First-principles data

## LaRh6ZnGe3 (space group P-6m2)
PBE results
heat of formation: -0.60 eV per atom

## Ca₃NPo (211) surface (space group No. 221)
r²SCAN+rVV10 results
work function φ: 2.69 eV

## ScAg₄ (310) surface (space group No. 87)
r²SCAN+rVV10 results
surface energy: 1.59 J m⁻²

## Pb₂BI₇ (space group No. 1)
HSE06 results
calculated Eg: 3.26 eV

## Ca₃Sn₄Se₇ (space group No. 146)
r²SCAN+rVV10 results
crystal density: 5.09 g/cm3
E_compound − E_competing phases: 55 meV atom⁻¹
cohesive energy per atom: 4.04 eV per atom

## crystal of BP grown at anion share 0.5 and a temperature of 1100 °C, with beryllium doping of 10^19 per cm³
r²SCAN results
log₁₀ of the valence-band hole concentration in cm⁻³: 18.85
supersaturation (μ − μ_sat): -0.0696 eV

## strontium yttrate (SrY₂O₄) (space group No. 227), gap: G0W0, wavelength: 589, thickness: 500
r²SCAN with independent particles and G0W0's gap, at 589 nm results
refractive index at 589 nm (for photon energies below the direct gap): 1.82
double refraction at 589 nm (if that is longer than the direct-gap wavelength): 0.000

## ordered Mg₀.₂₅Cd₀.₇₅Cl₂ (space group No. 166), ion: Mn2+
r²SCAN+U, scaled to measurement results
Eem(Mn²⁺) from r²SCAN+U: 1.89 eV

## MgAu₈ (2-1-12) surface (space group No. 162)
r²SCAN results
work function φ: 4.78 eV

## NaSr₆N₃I₄ (space group No. 166)
r²SCAN+rVV10 results
total magnetic moment per atom: 0.00 Bohr magnetons per atom

## CaLa₂TiO₆ (space group No. 148)
r²SCAN results
calculated Eg: 3.71 eV

## VNi (101) surface (space group No. 123), NM calculation
PBE results
surface energy: 2.47 J m⁻²

## sudburyite (palladium monoantimonide) (space group No. 194), (10-10)-oriented surface
PET-MAD results
CH₄ dissociation final-state energy EFS (adjacent fragments, ML potential energies and geometries): 1.92 eV

## Pt/Ir/Ru(0001) under −0.6% strain at 125 °C and 1 Pa
RPBE results
lowest exchange energy Eex with the second layer: 0.77 eV
barrier height for OH + H: 0.26 eV

## RbNaMg₂H₆ (space group No. 123)
r²SCANh results
calculated Eg: 3.87 eV

## CdI (space group No. 12)
r²SCAN+D4 results
E_compound − E_competing phases: 48 meV atom⁻¹

## NaLi₂YH₆ (space group No. 225)
PBE results
atomic volume: 8.8 Å^3/atom

## PrZrGe (space group No. 139)
r²SCAN results
crystal density: 6.69 g/cm3
E_compound − E_competing phases: 20 meV atom⁻¹
electronic DOS g(EF): 0.62 per eV per atom

## MgO/NiO/MgO/Ag(100) at −0.3% strain
PBE+U results
work function (WF): 3.06 eV
ordering energy E_order: 77.1 meV
thickness-integrated film stress: -2.91 N/m
work of separation W_sep: 0.349 J m⁻²

## Ga₅Te₈ (space group No. 111)
r²SCAN results
atomic volume: 33.1 Å^3/atom

## 4H-SiC, doped with 10^17.6 cm⁻³ Al and 10^19.8 cm⁻³ Ge, grown at 1400 °C with anion share 1
HSE06 defect energies in mass action results
log₁₀ of the valence-band hole concentration in cm⁻³: 16.78
supersaturation (μ − μ_sat): -0.106 eV

## beryllium silicon nitride (BeSiN₂) (space group No. 33)
r²SCAN results
ε(0): 8.5

## Cs₂Cd₂O₃ (space group No. 11)
r²SCAN+rVV10 results
atomic volume: 21.5 Å^3/atom

## TlCaI₃ (010) surface (space group No. 63)
r²SCAN+rVV10 results
remark: perhaps lowered by a distortion
surface energy: 0.24 J m⁻²

## LiLa2Th2Te5 (space group R-3m), (0001) surface, another cut
r²SCAN+rVV10 results
surface energy: 0.44 J m⁻²

## silver thioaluminate (AgAlS₂) (space group No. 156)
r²SCAN results
total magnetic moment per atom: 0.00 Bohr magnetons per atom

## sodium ferrate(V) (Na₃FeO₄) (space group No. 42)
r²SCAN+U results
heat of formation: -1.50 eV per atom

## GeO(SO₄) (space group No. 15), point defect Hᵢ
the study of a defect (r²SCAN, against HSE06's band edges, with one trapped carrier's self-interaction removed) results
mid-gap defect formation energy in the most favourable chemical-potential limit: 0.09 eV

## CmRu₂C₂ (space group No. 70)
r²SCAN results
atomic volume: 13.7 Å^3/atom

## MgZnCl4 (space group I-4)
r²SCAN results
crystal density: 2.35 g/cm3
E_compound − E_competing phases: 53 meV atom⁻¹
cohesive energy per atom: 3.11 eV per atom

## Zr₁₂P₁₃Se₁₁ (010) surface (space group No. 25)
r²SCAN+rVV10 results
surface energy: 1.10 J m⁻²

## calcium dioxide (CaO₂) (space group No. 15)
r²SCAN results
total magnetic moment per atom: 0.00 Bohr magnetons per atom